Y2RhPt3Ge4 in P-4m2
functional: DFT-r2SCAN
DOS(E_F): 0.49 per eV per atom

NiGa5 in I4/mcm
functional: DFT-r2SCAN
DOS(E_F): 0.21 per eV per atom